{"formula": "orthorhombic KAuO2", "sg": "Cmcm", "case": "(100) facet, 10.8 Å film", "xc": "TASK", "electron affinity [eV]": 2.06}